According to HSE06 on r2SCAN geometries, a Zn atom (bonded to 4 O; 2.71 Å from the defect) at an O vacancy (charge +2; the missing O was bonded to 5 Zn; nearest metals Zn at 2.3 Å, Zn at 2.3 Å, Zn at 2.4 Å, Zn at 2.6 Å and Zn at 2.7 Å) in amorphous Ga-Zn oxide (Ga:Zn = 1:5) (remark: such values missed their lab check; a learned potential made the glass; includes a lasting rearrangement of the glass) has a quadrupole coupling C_Q of ⁶⁷Zn of 31.0 MHz.
According to HSE06 on r2SCAN geometries, a Zn atom (bonded to 4 O; 2.23 Å from the defect) at interstitial H (charge +1; as a hydroxyl; nearest metals Zn at 2.2 Å, Zn at 2.3 Å, Zn at 2.5 Å, Zn at 2.8 Å and Zn at 2.9 Å) in amorphous In-Zn mixed oxide with a molar In-to-Zn ratio of 1:5 (remark: such values missed their lab check; a learned potential made the glass; the sign means little, as η is near 1) has a quadrupole coupling C_Q of ⁶⁷Zn of -21.1 MHz.
At the LAK on r2SCAN geometries level, a Zn atom (neighbours O at 1.95, 1.97 and 2.12 Å; H at 1.57 Å; nearest metal Zn at 2.79 Å; 1.57 Å from the defect) at interstitial H (charge -1; as H on metal; nearest metals Zn at 1.6 Å, Zn at 1.9 Å, Zn at 2.7 Å, Ga at 2.9 Å and Zn at 3.3 Å) in amorphous In-Ga-Zn oxide (In:Ga:Zn = 1:3:6) (remark: such values missed their lab check; a learned potential made the glass; usually not the lowest form at this charge; includes a lasting rearrangement of the glass) shows a quadrupole coupling C_Q of ⁶⁷Zn of 28.8 MHz and a field-gradient asymmetry η of 0.67.
At the r2SCAN with semicore states level, a Zn atom (bonded to 4 O at 1.96 to 2.08 Å) in amorphous In-Zn mixed oxide with a molar In-to-Zn ratio of 1:2 (quenched structure 6, no defects) (remark: such values missed their lab check; a learned potential made the glass) shows a quadrupole coupling C_Q of ⁶⁷Zn of -18.8 MHz.
According to LAK on r2SCAN geometries, a Zn atom (bonded to 4 O; 3.91 Å from the defect) at an O vacancy (charge 0; the missing O was bonded to 3 In and 1 Zn; nearest metals In at 1.9 Å, Zn at 2.3 Å, In at 2.4 Å, In at 2.5 Å and Zn at 2.8 Å) in a-In–Ga–Zn–O with cation ratio In:Ga:Zn = 2:1:3 (remark: such values missed their lab check; a learned potential made the glass; it may ionize in a larger cell) has a quadrupole coupling C_Q of ⁶⁷Zn of -16.7 MHz.
At the HSE06 on r2SCAN geometries level, a Zn atom (bonded to 5 O; 3.67 Å from the defect) at interstitial H (charge -1; as H on metal; nearest metals Zn at 1.6 Å, Zn at 1.9 Å, In at 2.2 Å, Zn at 3.0 Å and Zn at 3.1 Å) in amorphous In-Zn oxide (In:Zn = 1:3) (remark: such values missed their lab check; a learned potential made the glass; usually not the lowest form at this charge) shows a quadrupole coupling C_Q of ⁶⁷Zn of 10.8 MHz.
According to r2SCAN, a Zn atom (bonded to 4 O; 2.46 Å from the defect) at interstitial H (charge -1; as a hydroxyl; nearest metals Zn at 2.5 Å, Ga at 2.5 Å, Zn at 2.5 Å, Ga at 2.6 Å and Ga at 3.0 Å) in amorphous Ga-Zn mixed oxide with a molar Ga-to-Zn ratio of 1:1 (remark: such values missed their lab check; a learned potential made the glass; metals trap two of the electrons; includes a lasting rearrangement of the glass; the sign means little, as η is near 1) has a quadrupole coupling C_Q of ⁶⁷Zn of 22.4 MHz and a field-gradient asymmetry η of 0.94.